DFT results

ωB97X-D3(BJ) gives the gas-phase protolysis ScCp3 + HCOOH → Sc(HCOO)Cp2 + CpH a length of the reacting Sc–C bond in the first reactant of 2.51 Å, a MBO of the reacting Sc–C bond in reactant 1 of 1.66, a Sc Hirshfeld charge (first reactant) of 0.43 e, a R_H–O (reacting bond in reactant 2) of 0.97 Å and a Mayer bond order in reactant 2 of the H–O bond involved in the reaction of 0.95. ωB97X-D3(BJ) gives gaseous ScEtCl2⁺ (doublet, cation of: dichloro(ethyl)scandium) a center-to-ligand Sc-C separation of 2.441 Å, a center-to-ligand Sc-Cl separation of 2.216 Å, a minimum C-Sc-Cl angle of 117 deg, a widest C–Sc–Cl angle of 118 deg and a Cl–Sc–Cl angle of 125 deg. ωB97X-D3(BJ) gives an intermediate of the gas-phase ligand exchange Sc(MeCp)3 + AlH3 → ScH(MeCp)2 + AlH2(MeCp) (in the singlet state, with the new bonds and those yet to be cleaved) a scissile Sc–C bond distance of 2.55 Å, a bond order (Mayer) of the Sc–C bond broken on going from reactants to products of 0.54, a scissile Al–H bond distance of 1.64 Å, a bond order (Mayer) of the Al–H bond broken on going from reactants to products of 0.52, a d(Sc–H) for the bond formed by the reaction of 1.92 Å and a MBO of the Sc–H bond that forms in the reaction of 0.44.